Compound, Case, Method, Remark, "Log10 of the equilibrium fractional coverage by the intact molecule, ignoring reactions (250 °C)"
monoclinic HfO2(-111) hydroxylated to 2.3 OH/nm² at terminal sites and 2.3 OH/nm² at bridging sites, "tetrakis(ethylmethylamido)hafnium adsorbed, 1.31 nm² supercell, gas pressure 10 Pa", transition-state theory on rev-vdW-DF2//r²SCAN+rVV10, not checked against measurements, -6.1